- h-boron nitride, complex of substitutional magnesium on the boron site and a nitrogen-on-boron antisite (Mg_B–N_B), using measured cell parameters, net charge -1: r2SCAN meta-GGA (remark: such values missed their lab check, which had only other elements) initial-state B 1s binding-energy shift from the perfect crystal (one atom 2.2 Å from the defect's centre, the lower in value of 2 sorts there) -1.56 eV, initial-state B 1s binding-energy shift from the perfect crystal (one atom 2.2 Å from the defect's centre, the higher in value of 2 sorts there) -1.43 eV, initial-state B 1s binding-energy shift from the perfect crystal (mean over 2 atoms 3.1 Å from the defect's centre) -1.64 eV, initial-state B 1s binding-energy shift from the perfect crystal (one atom 3.4 Å from the defect's centre) -1.61 eV, initial-state B 1s binding-energy shift from the perfect crystal (one atom 3.5 Å from the defect's centre) -0.75 eV, initial-state B 1s binding-energy shift from the perfect crystal (one atom 3.6 Å from the defect's centre) -0.78 eV